DFT results

At the DFT (r2SCAN) level, Sc₂W₇ (I4/mmm, #139) shows a bulk modulus of 167 GPa. According to HSE06+D3, Li2CdSnS4 (Pmn21) has a total magnetic moment per atom of 0.0 Bohr magnetons per atom. According to SCAN, SrMg₂N₂ (P3̄m1, #164) has a total magnetic moment per atom of 0.0 Bohr magnetons per atom. According to r2SCAN+U, Sr₂CoGeO₆ (I4/mmm, #139) has a mass loss as O₂ in the first decomposition step of 1.3 %. According to DFT (r2SCAN), a neutral Al vacancy in TaNi13Pd2Al4 (P4/mmm) (Al-rich) has a defect formation energy of 3.2 eV. According to hybrid DFT (HSE06), BiZnO₂Cl (P4mm, #99) has a theoretical direct band gap of 4.16 eV. At the r2SCAN+rVV10 level, Na₅In₂Ga₃O₁₀ (I4̄, #82) shows a mass density of 4.39 g/cc, an energy above the convex hull of competing phases of 92 meV per atom and an energy of cohesion of 4.37 eV atom⁻¹. At the DFT (LDA) level, TaMo₂B₂ (P4/mbm, #127) shows a mass density of 11.50 g/cc, an energy above the convex hull of competing phases of 94 meV per atom and a density of states at the Fermi energy of 0.51 per eV per atom. According to DFT (r2SCAN), K₂Ra₂BaO₄ (Cm, #8) has a mass density of 5.52 g/cc, an energy above the convex hull of competing phases of 34 meV per atom and an energy of cohesion of 4.09 eV atom⁻¹. According to optB86b-vdW, SrPbSIF (P4/nmm) has an enthalpy of formation of -2.0 eV atom⁻¹. At the hybrid DFT (HSE06) level, LuGaZrSn₄O₁₃ (C2/m, #12) shows an enthalpy of formation of -2.2 eV atom⁻¹. According to DFT (r2SCAN), a (101̄1) slab of MnGe (manganese monogermanide) (P6₃/mmc, #194) has a work function Φ of 4.2 eV.